DFT results

| Crystal | Space group | Theory | Remark | Result |
|---|---|---|---|---|
| ML BiOBr contacted by Ti₃C₂Cl₂ | - | r2SCAN+rVV10 | - | work of separation without relaxation 0.229 J m-2; sheet-to-surface distance 3.29 Å; WF of the contact 4.52 eV; shift of the vacuum level caused by the 2D overlayer 0.167 eV |
| P-3m1 SnS2(0001) on P-1 Te3SeO8(001) | - | r2SCAN+rVV10 | - | ideal work of separation 0.203 J m-2; shortest nearest-neighbor distance across the interface 3.15 Å; interfacial dipole -0.0154 eV |
| Pmmn Cu₃Al(001) covered by P6₃/mmc Pr(0001) | - | r2SCAN+rVV10 | - | ideal work of separation 2.55 J m-2; shortest nearest-neighbor distance across the interface 2.73 Å; contact potential difference (CPD) -1.50 eV |
| I4₁/amd GdVO₄(110) covered by I4/mmm TiH₂(101) | - | r2SCAN+rVV10 | - | shortest nearest-neighbor distance across the interface 1.92 Å; interfacial dipole -0.463 eV |
| MoTe₂/In2Se3-oct vdW heterojunction | - | r2SCAN+rVV10 with HSE06 band edges | unreliable, as it has next to no gap; this method failed a lab check: barrier for holes | VBM of the bottom layer relative to the top layer -1.29 eV |
| Fm-3m PbTe(100) on R-3c LaAlO3(01-12) | - | r2SCAN+rVV10 | - | ideal work of separation 0.813 J m-2; shortest nearest-neighbor distance across the interface 2.20 Å; interfacial dipole 1.51 eV |
| rock-salt ScC | Fm-3m | r²SCAN | - | elastic shear modulus 77 GPa; modulus of elasticity 198 GPa |
| I4₁/amd BaCu₂O₂(001) covered by Pbam PbZrO₃(001) | - | r2SCAN+rVV10 | - | ideal work of separation 2.41 J m-2; shortest nearest-neighbor distance across the interface 1.96 Å; interfacial dipole 1.27 eV |